DFT results

r²SCAN predicts that niobium nitride in Fm-3m, #225 has a density of states within about 0.2 eV of the Fermi energy of 0.439 states/eV per atom and a ⟨vF⟩ of 8.896 10⁵ m/s.
r²SCAN gives MgHfOs2C4 in P4mm a density of states within about 0.2 eV of the Fermi energy of 0.481 states/eV per atom.
LDA+SOC predicts that C15 HfW2 in Fd-3m has a density of states within about 0.2 eV of the Fermi energy of 0.493 states/eV per atom.
GGA-PBE predicts that Sn5Ge3 in P-43m, #215 ((001)-plane biaxial strain: -1.2%) has a density of states within about 0.2 eV of the Fermi energy of 0.070 states/eV per atom, an E_strain of 1.971 meV/atom and an average in-plane normal stress (+ tensile, − compressive) of -0.857 GPa.
r²SCAN gives Au3Ag in Pm-3m, #221 (keeping the CuAu3 lattice) (remark: doubtful) a density of states within about 0.2 eV of the Fermi energy of 0.239 states/eV per atom.
revPBE gives Ru3Re in P6_3/mmc, #194 a density of states within about 0.2 eV of the Fermi energy of 0.679 states/eV per atom.
LAK gives Ru3Mo in Imm2, #44 (-0.75% strain applied along the [001] axis) a density of states within about 0.2 eV of the Fermi energy of 0.804 states/eV per atom and a ⟨vF⟩ of 5.130 10⁵ m/s.
GGA-PBEsol gives Nb2SiN in P4/mmm, #123 ([110], [001] shear strain component = +1.5%) a density of states within about 0.2 eV of the Fermi energy of 0.606 states/eV per atom, a ⟨vF⟩ of 5.514 10⁵ m/s, an E_strain of 0.629 meV/atom and a τ_shear of 1.002 GPa.
GGA-PBEsol predicts that Ru2NbTi in P4/mmm, #123 ((001)-plane biaxial strain: -1%) has a density of states within about 0.2 eV of the Fermi energy of 0.892 states/eV per atom, a ⟨vF⟩ of 3.523 10⁵ m/s, an E_strain of 1.870 meV/atom and an average in-plane normal stress (+ tensile, − compressive) of -1.825 GPa.
GGA-PBE predicts that IrPtGeSi in Pmn2_1, #31 (-2% strain applied along the [010] axis) has a density of states within about 0.2 eV of the Fermi energy of 0.145 states/eV per atom, an E_strain of 5.661 meV/atom and a stress along the uniaxial loading direction (positive for tension) of -5.934 GPa.
GGA-PBEsol predicts that Zr4CN2 in I4/mmm, #139 (+3% strain applied along the [110] axis) has a density of states within about 0.2 eV of the Fermi energy of 0.526 states/eV per atom, an E_strain of 9.222 meV/atom and a stress along the uniaxial loading direction (positive for tension) of 7.210 GPa.
GGA-PBE predicts that L12 PtFe3 has a density of states within about 0.2 eV of the Fermi energy of 1.122 states/eV per atom, a ⟨vF⟩ of 3.089 10⁵ m/s, a spin polarization near EF of -61.05 % and a largest atomic spin magnetic moment of 2.720 μB. Experiment gives PtFe3 (Pm-3m) an ordered moment of 2.7 μB (ordered fcc, for Fe).
GGA-PBEsol gives PbSi3C4 in R3m, #160 a density of states within about 0.2 eV of the Fermi energy of 0.291 states/eV per atom.
GGA-PBEsol predicts that Ni3Cu3Sn2 in Pmm2 (+1% biaxial strain in the (001) plane, other dimensions held) has a density of states within about 0.2 eV of the Fermi energy of 0.560 states/eV per atom, an E_strain of 3.116 meV/atom and an average in-plane normal stress (+ tensile, − compressive) of 3.614 GPa.
rev-vdW-DF2 gives ReSSe in P-3m1, #164 a density of states within about 0.2 eV of the Fermi energy of 0.656 states/eV per atom, a polycrystalline shear modulus in the Voigt-Reuss-Hill approximation of 24.36 GPa, a Young's modulus E in the Hill approximation of 62.33 GPa, a stiffness matrix element C11 of 116.8 GPa, a stiffness matrix element C12 of 10.85 GPa and a stiffness matrix element C13 of 32.92 GPa.
vdW-DF-cx predicts that Cd3Au in Pm-3m, #221 ((001)-plane biaxial strain: -1.6%) has a density of states within about 0.2 eV of the Fermi energy of 0.279 states/eV per atom.
GGA-PBE gives AuCu3-type In3Y in Pm-3m, #221 a density of states within about 0.2 eV of the Fermi energy of 0.463 states/eV per atom, a polycrystalline shear modulus in the Voigt-Reuss-Hill approximation of 25.36 GPa, a Young's modulus E in the Hill approximation of 66.02 GPa, a stiffness matrix element C11 of 86.91 GPa, a stiffness matrix element C12 of 39.83 GPa and a stiffness matrix element C44 of 26.64 GPa.
optB88-vdW gives TiZrHf2N4 in P2/m, #10 ((001)-plane biaxial strain: +2%) a density of states within about 0.2 eV of the Fermi energy of 0.367 states/eV per atom.
revPBE gives NbTaP2 in Pmm2, #25 (+2% strain applied along the [010] axis) (remark: doubtful) a density of states within about 0.2 eV of the Fermi energy of 0.106 states/eV per atom.
GGA-PBEsol predicts that ZnMg in Pmma, #51 has a density of states within about 0.2 eV of the Fermi energy of 0.305 states/eV per atom and a ⟨vF⟩ of 9.799 10⁵ m/s.
r²SCAN+SOC gives NaKSi7 in P3m1, #156 a density of states within about 0.2 eV of the Fermi energy of 0.185 states/eV per atom.
GGA-PBEsol predicts that FeCo in Pm-3m (on the lattice of FePd) has a density of states within about 0.2 eV of the Fermi energy of 0.572 states/eV per atom, a ⟨vF⟩ of 4.068 10⁵ m/s, a spin polarization near EF of -41.18 % and a largest atomic spin magnetic moment of 3.032 μB. When unstrained Fe0.5Co0.5 (B2, Pm-3m) is measured, the ordered moment is 3 μB (for Fe, ordered alloy, approximate value, polarised neutron diffraction).
GGA-PBEsol predicts that MoGeSi in I4mm, #107 (+1.5% strain applied along the [110] axis) (remark: doubtful) has a density of states within about 0.2 eV of the Fermi energy of 0.134 states/eV per atom.
optB88-vdW predicts that AlP2N3 in Fmm2, #42 has a density of states within about 0.2 eV of the Fermi energy of 0.161 states/eV per atom.
LDA predicts that WZrSb2Cl2 in P-6m2 has a density of states within about 0.2 eV of the Fermi energy of 0.480 states/eV per atom.
GGA-PBE gives Ti3P2Se3 in P-62m, #189 a density of states within about 0.2 eV of the Fermi energy of 0.453 states/eV per atom.
LDA gives MoLiSe2 in R-3m, #166 a density of states within about 0.2 eV of the Fermi energy of 0.777 states/eV per atom and a ⟨vF⟩ of 3.128 10⁵ m/s.
WC predicts that a two-dimensional crystal of SnZrSe4 (keeping the ZrSnS4 lattice) has a density of states within about 0.2 eV of the Fermi energy of 0.210 states/eV per atom.
AM05 gives TiZrN2 in P-6m2, #187 a density of states within about 0.2 eV of the Fermi energy of 0.274 states/eV per atom.
LDA+U predicts that V2O2Te in I4_1md, #109 (under 15 GPa pressure) has a density of states within about 0.2 eV of the Fermi energy of 0.473 states/eV per atom, a spin polarization near EF of 21.16 % and a largest atomic spin magnetic moment of 1.628 μB.
GGA-PBEsol gives PbHgSeTe in R3m (on the lattice of CdHgSeTe) (remark: doubtful) a density of states within about 0.2 eV of the Fermi energy of 0.050 states/eV per atom.
LDA gives Al3Cd5 in Amm2, #38 ((001)-plane biaxial strain: -0.5%) a density of states within about 0.2 eV of the Fermi energy of 0.358 states/eV per atom.